amorphous indium zinc oxide with an atomic In:Zn ratio of 2:1, In atom (with a share of the trapped electrons; neighbours O at 2.10, 2.15 and 2.17 Å; nearest metal In at 2.78 Å; 1.88 Å from the defect) at an O vacancy holding one H (charge -1; as H on metal; the missing O was bonded to 3 In; nearest metals In at 1.7 Å, In at 1.9 Å, In at 2.2 Å, In at 3.3 Å and In at 3.7 Å); HSE06 on r²SCAN geometries (remark: such values missed their lab check, which had only other elements; a learned potential made the glass; it may ionize in a larger cell; metals trap two of the electrons, and in HSE06 such forms are almost never as stable as charge +1); C_Q (e²qQ/h) of ¹¹⁵In: -313 MHz; ηQ: 0.41
carbon interstitial near the interface of nitrided SiO2 on polar 4H-SiC surfaces, 0.6 Å into the amorphous SiO2 from interface 2, the C face, (000-1), of 4H-SiC against nitrided SiO2, bonded to 1 N + 1 O + 1 Si at charge +2, bonded to 1 N + 1 O + 2 Si at charge -2; HISS (remark: one site in one model; one charge is only metastable; includes a wider rearrangement of the stack; its depth differs with its charge; the same calculation in HSE06 missed its lab check); (+1/0) charge transition level above the VBM of 4H-SiC: -0.25 eV
dangling orbital on indium coordinated by two P and one O in the vicinity of the interface that Al2O3 forms with the In-terminated (001) surface of InP, 0.5 Å into the InP from interface 1, the upper cation-terminated (001) face of InP against Al2O3, total charge 0, reaction: In• + HCl → In-Cl + H; HISS + transition-state theory with a kT/h prefactor (remark: one path at one site in one model; the released atom ends up bonded, not free; a higher saddle may be missing; not checked against measurements); order of magnitude, log10(k/s⁻¹), of the forward rate with zero-point vibrational energy correction at 125 °C: 3.6; order of magnitude, log10(k/s⁻¹), of the forward rate with zero-point vibrational energy correction at 400 °C: 7.6
a regular Al-O bond near the interface of Al2O3 on Ge(001), 0.9 Å into the amorphous Al2O3 from interface 1, the upper (001) face of Ge against Al2O3, total charge 0, reaction: Al-O + HF → Al-F + H-O; r²SCAN (remark: one path at one site in one model; not checked against measurements); ΔEIS vs. neutral site + HF(g): -0.46 eV